La3Mg2Au3Sn (Amm2) by DFT-r2SCAN => 5d orbital population per La atom (occupied states) 2.3, barycentre of the filled part of the La 5d band referenced to the Fermi energy -2.20 eV, 4f orbital population per La atom (occupied states) 0.2, barycentre of the filled part of the La 4f band referenced to the Fermi energy -1.78 eV, 5d orbital population per Au atom (occupied states) 9.6, barycentre of the filled part of the Au 5d band referenced to the Fermi energy -5.03 eV
C20H10ClN5OS (P-1) by r2SCAN+rVV10 => 2p orbital population per C atom (occupied states) 2.6, occupied C 2p band center relative to the valence band maximum -5.03 eV, 1s orbital population per H atom (occupied states) 0.6, occupied H 1s band center relative to the valence band maximum -6.07 eV, 2p orbital population per O atom (occupied states) 4.6, occupied O 2p band center relative to the valence band maximum -3.72 eV
rhombohedral Ce$_{6}$WO$_{12}$ (R-3, rhombohedral) by r2SCAN+U => 2p orbital population per O atom (occupied states) 4.8, barycentre of the filled part of the O 2p band referenced to the Fermi energy -4.25 eV
tetragonal EuAmV$_{2}$O$_{8}$ (I-4m2, tetragonal) by DFT-r2SCAN => 5d orbital population per Eu atom (occupied states) 1.0, barycentre of the filled part of the Eu 5d band referenced to the Fermi energy -4.17 eV, 4f orbital population per Eu atom (occupied states) 6.3, barycentre of the filled part of the Eu 4f band referenced to the Fermi energy -1.10 eV, 6d orbital population per Am atom (occupied states) 1.2, barycentre of the filled part of the Am 6d band referenced to the Fermi energy -4.33 eV
rhombohedral Na$_{2}$InNpCl$_{6}$ (R3, rhombohedral) by r2SCAN+U => 5s orbital population per In atom (occupied states) 1.9, occupied In 5s band center relative to the valence band maximum -2.41 eV, 5p orbital population per In atom (occupied states) 0.7, 6d orbital population per Np atom (occupied states) 1.6, 5f orbital population per Np atom (occupied states) 4.2, occupied Np 5f band center relative to the valence band maximum -0.28 eV
CmCoH4 (Cmcm) by DFT-r2SCAN => 1s orbital population per H atom (occupied states) 1.2, occupied H 1s band center relative to the valence band maximum -5.92 eV
rhombohedral La$_{8}$P$_{3}$OSe$_{4}$ (R-3m, rhombohedral) by r2SCAN+rVV10 => 2p orbital population per O atom (occupied states) 4.9, barycentre of the filled part of the O 2p band referenced to the Fermi energy -4.50 eV, 4p orbital population per Se atom (occupied states) 4.5, barycentre of the filled part of the Se 4p band referenced to the Fermi energy -4.09 eV
Pt2AuBi8 (C2/m) by r2SCAN+rVV10 => 5d orbital population per Pt atom (occupied states) 9.0, barycentre of the filled part of the Pt 5d band referenced to the Fermi energy -3.53 eV, 5d orbital population per Au atom (occupied states) 9.6, barycentre of the filled part of the Au 5d band referenced to the Fermi energy -4.98 eV, 6s orbital population per Bi atom (occupied states) 1.9, barycentre of the filled part of the Bi 6s band referenced to the Fermi energy -10.93 eV
Pd4Cu3Sb (Pmma) by DFT-r2SCAN => 4d orbital population per Pd atom (occupied states) 9.4, barycentre of the filled part of the Pd 4d band referenced to the Fermi energy -3.18 eV, 3d orbital population per Cu atom (occupied states) 9.8, barycentre of the filled part of the Cu 3d band referenced to the Fermi energy -2.36 eV, 5s orbital population per Sb atom (occupied states) 1.5, barycentre of the filled part of the Sb 5s band referenced to the Fermi energy -10.54 eV
RbCdSbS3 (P21/m) by r2SCAN+rVV10 => 5p orbital population per Sb atom (occupied states) 2.3, 3p orbital population per S atom (occupied states) 4.9, occupied S 3p band center relative to the valence band maximum -1.83 eV
tetragonal Ru$_{2}$ZnAl$_{3}$ (P4/mmm, tetragonal) by DFT-r2SCAN => 4d orbital population per Ru atom (occupied states) 7.7, barycentre of the filled part of the Ru 4d band referenced to the Fermi energy -2.47 eV, 3d orbital population per Zn atom (occupied states) 9.9, barycentre of the filled part of the Zn 3d band referenced to the Fermi energy -7.99 eV, 3p orbital population per Al atom (occupied states) 2.2, barycentre of the filled part of the Al 3p band referenced to the Fermi energy -4.13 eV
vacancy-ordered double perovskite cesium tin(IV) chloride by r2SCAN+rVV10 => 5p orbital population per Cs atom (occupied states) 6.0, occupied Cs 5p band center relative to the valence band maximum -5.60 eV, 5s orbital population per Sn atom (occupied states) 1.0, occupied Sn 5s band center relative to the valence band maximum -7.45 eV, 5p orbital population per Sn atom (occupied states) 1.8, 3p orbital population per Cl atom (occupied states) 5.5
Cs4CuSb2Br12 (C2/m) by r2SCAN+U+rVV10 => 5p orbital population per Cs atom (occupied states) 6.0, barycentre of the filled part of the Cs 5p band referenced to the Fermi energy -7.65 eV, 3d orbital population per Cu atom (occupied states) 9.7, barycentre of the filled part of the Cu 3d band referenced to the Fermi energy -2.67 eV, 5s orbital population per Sb atom (occupied states) 1.9, barycentre of the filled part of the Sb 5s band referenced to the Fermi energy -8.34 eV
rhombohedral Na$_{3}$La$_{3}$PaS$_{8}$ (R-3m, rhombohedral) by r2SCAN+rVV10 => 3p orbital population per S atom (occupied states) 4.7, occupied S 3p band center relative to the valence band maximum -3.47 eV
monoclinic Li$_{4}$NiWO$_{6}$ (C2, monoclinic) by r2SCAN+U => 3d orbital population per Ni atom (occupied states) 8.2, occupied Ni 3d band center relative to the valence band maximum -2.60 eV, 5d orbital population per W atom (occupied states) 3.0, occupied W 5d band center relative to the valence band maximum -4.97 eV, 2p orbital population per O atom (occupied states) 5.1, occupied O 2p band center relative to the valence band maximum -2.85 eV
monoclinic copper(II) metaphosphate (C2/c, monoclinic) by r2SCAN+U => 3d orbital population per Cu atom (occupied states) 9.1, occupied Cu 3d band center relative to the valence band maximum -2.70 eV, 3p orbital population per P atom (occupied states) 1.1, occupied P 3p band center relative to the valence band maximum -5.68 eV, 2p orbital population per O atom (occupied states) 5.0, occupied O 2p band center relative to the valence band maximum -2.97 eV